DFT results

Within r2SCAN, Ca4IrZn intermetallic (space group C2/c, monoclinic) is found to have an energy of formation of -0.28 eV/atom. cesium rubidium sodium iodide (CsRbNa2I4) (space group P2/m, monoclinic) was studied in HSE06, where its computed band gap equals 4.65 eV. 12H-V2Ru2Ba6Na2O17 was studied in r2SCAN, where its quadrupole coupling size (Ru) equals 15.5 MHz, its highest NQR line (Ru) equals 4.65 MHz, its field gradient Vzz (V) equals -1.79 ×10²¹ V/m², its field gradient's asymmetry (V) equals 0.00, its quadrupole coupling size (V) equals 2.25 MHz and its highest NQR line (V) equals 0.482 MHz. Ti2BrCl3 (space group Pmn21) was studied in r2SCAN+U+rVV10, where its nearest neighbours (Ti–Cl) equals 2.55 Å and its nearest neighbours (Ti–Br) equals 2.69 Å. SrMnAs2O8 (space group C2/m, monoclinic) was studied in GW (G0W0 from r2SCAN), where its computed band gap equals 3.74 eV. palladium gold tin antimonide (Pd3AuSn2Sb6) (space group R-3, rhombohedral) was studied in r2SCAN, where its nearest neighbours (Pd–Sb) equals 2.68 Å, its nearest neighbours (Pd–Sn) equals 2.72 Å and its nearest neighbours (Au–Sb) equals 2.79 Å. Within r2SCAN+U+rVV10, InV2Cl6 (space group P-31m) is found to have a mean Bader basin volume (In) of 21.4 Å³, a mean Bader basin volume (V) of 10.9 Å³ and a mean Bader basin volume (Cl) of 27.9 Å³. LaPuZn2Sb2O2 (space group P4mm) was studied in r2SCAN, where its nearest neighbours (Pu–O) equals 2.35 Å, its nearest neighbours (La–O) equals 2.42 Å and its nearest neighbours (Zn–Sb) equals 2.70 Å. Within r2SCAN, NpNa2GeO6 (space group P42/m, tetragonal) is found to have an energy above hull of 0.0 meV/atom, a cohesive energy of 5.19 eV/atom, a density of 5.44 g/cm³ and a formation energy with spin-orbit coupling of -2.467 eV/atom. PtCoTeO6 (space group P42nm, tetragonal) was studied in r2SCAN+U, where its sizes of spin moments (with spin-orbit coupling, Co) equals 2.56 μB. Fr5PdO2Se (space group P4/mmm) was studied in r2SCAN+rVV10, where its mean Bader charge (Fr) equals 0.77 e, its mean Bader charge (Pd) equals 0.03 e, its mean Bader charge (O) equals -1.20 e and its mean Bader charge (Se) equals -1.46 e. Within r2SCAN, manganese cobalt boride (MnCo10B3) (space group Fm-3m, cubic) is found to have a net moment of 1.24 μB/atom. Within r2SCAN+rVV10 shifted to the HSE06 gap, SrPb2S3 (space group Immm) is found to have a computed onset above band gap of 0.18 eV, an onset of direct absorption at 10 per μm of 2.41 eV, a direct absorption at 589 nm of 0.56 per μm and an efficiency of an ideal solar cell 0.5 μm thick by direct absorption of 17.8 %. Within r2SCAN, LaMg2Cu2 intermetallic (space group C2/m, monoclinic) is found to have a unscreened plasma energy of free electrons of 4.23 eV, a least unscreened plasma energy over polarisations of 3.55 eV, a lowest plasmon of 11.07 eV, a plasmonic quality −ε1/ε2 at 633 nm of 0.63, a sunlight absorbed by an opaque piece of 33 % and a daylight through a 10 nm film of 31 %. Within r2SCAN, barium hafnium copper arsenide (BaHfCuAs3) (space group Cmcm, orthorhombic) is found to have a mean interband ε2 from 800 to 2500 nm of 12. potassium strontium bismuth fluoride (KSr2BiF8) (space group I4/mmm, tetragonal) was studied in HSE06, where its computed band gap equals 7.06 eV. Within r2SCAN+U, WP2O7 (space group P21, monoclinic) is found to have an electron mass (along a) of 3.2 m_e and an electron mass (along b) of 22 m_e. niobium iridium sulfide (Nb2IrS6) (space group C2/m, monoclinic) was studied in r2SCAN+rVV10, where its shear modulus equals 26.7 GPa, its Young's modulus equals 67.0 GPa, its Poisson ratio equals 0.26, its density equals 5.38 g/cm³, its hydrostatic bulk modulus equals 36.3 GPa and its universal anisotropy index equals 6.0. Within r2SCAN+U, barium nickel oxide (Ba3NiO5) (space group I4/mcm, tetragonal) is found to have a plasma frequency of 1.29 eV, a rms Fermi velocity of 1.95 ×10⁵ m/s, a resistivity times mean free path of 63.6 ×10⁻¹⁶ Ω m², a lowest plasma frequency of 0.22 eV, a highest plasma frequency of 1.58 eV and a resistivity times mean free path along best axis of 43.0 ×10⁻¹⁶ Ω m². magnesium manganese vanadium oxide (Mg6MnVO8) (space group P4/mmm, tetragonal) was studied in HSE06, where its sizes of the largest moments within atomic spheres (Mn) equals 4.15 μB and its sizes of the largest moments within atomic spheres (V) equals 2.20 μB. Within r2SCAN, Y2Pd3AuSn4 intermetallic (space group P-4m2, tetragonal) is found to have an absorption of a small sphere in water (400 to 700 nm) of 21 μm²/μm³ and an absorption of a small sphere in water (700 to 1350 nm) of 6.6 μm²/μm³. Within r2SCAN+U, potassium iron chloride (KFeCl3) (space group Pnma, orthorhombic) is found to have a net moment of 0.00 μB/atom. Within r2SCAN, YPt8 intermetallic (space group I4/mmm, tetragonal) is found to have an energy of formation of -0.44 eV/atom. barium strontium zinc selenide (BaSrZnSe3) (space group Pnma, orthorhombic) was studied in r2SCAN+rVV10, where its energy above hull equals 27 meV/atom, its cohesive energy equals 4.18 eV/atom and its density equals 5.20 g/cm³.